First-principles data

According to DFT-PBEsol, tetragonal Au₉MnNb₂ [P4/mmm, #123] (remark: doubtful) has an electronic DOS in a window of about ±0.4 eV centered on the Fermi energy of 1.138 states/eV per atom.
At the DFT-HSE06 level, trigonal HgCd₂SSe₂ [P3̄m1, #164] shows a calculated VBM–CBM gap of 0.00 eV.
At the PBEsol+DMFT level, FeNi2Ga [P4/mmm] shows a maximum PM-phase persistent d-shell moment of 2.105 Bohr magnetons and a largest unscreened (instantaneous) d-shell local moment of 2.445 Bohr magnetons.
According to DFT-HSE06, monoclinic La₄GePTe₂ [P2/m, #10] has a calculated VBM–CBM gap of 0.00 eV.